* clean amorphous InGaZnO4 surface, C atom (bonded to H and 2 O) of intact adsorbed HCOOH, adsorbed at a surface density of 0.86 × 10¹⁴ per cm²: r2SCAN on r2SCAN+rVV10 geometries (remark: one small patch, and a learned potential made the glass; at best metastable, as a reacted form is lower) atoms-in-molecules (AIM) charge on C in the ground state 1.64 e